According to r2SCAN, K2Cu5Te5 (space group Cmcm) has a density of 5.53 g/cm³, an energy above competing phases of -4 meV/atom, a cohesive energy of 3.15 eV/atom and a states at Fermi level of 0.19 per eV per atom.

At the r2SCAN level, CaZnNCl (space group Cmcm) shows a density of 3.13 g/cm³, an energy above competing phases of -2 meV/atom and a cohesive energy of 3.78 eV/atom.

According to phonons alone in PBEsol, at 300 K, LiPdH2 (space group P4/mmm) has a mean free path of electrons at 300 K of 18.9 nm.

According to isotropic Eliashberg theory in r2SCAN, CaTi3N4 (space group R-3m) has a superconducting temperature by isotropic Eliashberg theory of 5.2 K.